DFT results

Calculations on a two-dimensional structure of Bi2GeSTe3 (+3% in-plane uniaxial strain perpendicular to the shortest lattice vector) with GGA-PBE yield an energy relative to the unstrained cell of 4.578 meV/atom and a uniaxial stress, positive in tension of 2.140 N/m. With GGA-PBE, we obtain for In3P2Sb in I-4m2, #119 (-1% (110) biaxial strain) an energy relative to the unstrained cell of 1.177 meV/atom and a mean in-plane stress, positive in tension of -0.681 GPa. Calculations on As2BaCoFe in I-4m2, #119 ((100) biaxial strain, ε∥ = +2.4%, ε⊥ = 0) with MACE-MPA-0 (machine-learned potential) yield an energy relative to the unstrained cell of 13.56 meV/atom and a mean in-plane stress, positive in tension of 4.491 GPa. With PET-OMAD-S (machine-learned potential), we obtain for AsSiV6 in Pm-3, #200 (-1.5% [001] uniaxial strain, lateral dimensions fixed) an energy relative to the unstrained cell of 2.982 meV/atom and a uniaxial stress, positive in tension of -5.169 GPa. Calculations on ordered Ba0.5Sr0.5ZrO3 in Pmm2, #25 (-2.4% axial strain in the [001] direction) with rigid-ion Morse (force field) (remark: doubtful) yield an energy relative to the unstrained cell of 10.50 meV/atom and a uniaxial stress, positive in tension of -10.06 GPa. With PET-OMat-S (machine-learned potential), we obtain for NbO8RuV2 in Cm, #8 (+2.25% [001] uniaxial strain, lateral dimensions fixed) an energy relative to the unstrained cell of 4.751 meV/atom and a uniaxial stress, positive in tension of 4.950 GPa. Calculations on a sheet of WSeTe (+1% uniaxial strain along a shortest lattice vector, other dimensions held) with r²SCAN yield an energy relative to the unstrained cell of 1.142 meV/atom and a uniaxial stress, positive in tension of 1.065 N/m. Calculations on ordered Mg0.2Zn0.8O in P3m1, #156 (+1% (0001) biaxial strain) with GGA-PBEsol yield an energy relative to the unstrained cell of 1.410 meV/atom and a mean in-plane stress, positive in tension of 2.060 GPa. With PET-OMat-S (machine-learned potential), we obtain for NdS in Fm-3m (-2% biaxial strain in the (001) plane) an energy relative to the unstrained cell of 14.14 meV/atom and a mean in-plane stress, positive in tension of -5.043 GPa. Calculations on ordered Hf0.5Zr0.5SiO4 in I-4m2, #119 (+1.5% (001) biaxial strain) with DFT-LDA yield an energy relative to the unstrained cell of 6.020 meV/atom and a mean in-plane stress, positive in tension of 5.910 GPa. Calculations on NiCu3 in Pmmm (-2.4% biaxial strain in the (001) plane) with MACE-MPA-0 (machine-learned potential) yield an energy relative to the unstrained cell of 11.33 meV/atom and a mean in-plane stress, positive in tension of -6.613 GPa. With EAM (force field), we obtain for Ag2CoCu in Pmm2, #25 (-3% (001) biaxial strain) an energy relative to the unstrained cell of 12.95 meV/atom and a mean in-plane stress, positive in tension of -4.760 GPa.